First-principles data

C6H2F4O2 in P21/c, +1% biaxial strain in the (010) plane | DFT (LDA) (remark: doubtful) | harmonic mean of the directional hole effective masses: 7.790 m0
H₂InCl₅ in P1, fixed H₂GaCl₅ cell | rev-vdW-DF2 | harmonic mean of the directional hole effective masses: 1.474 m0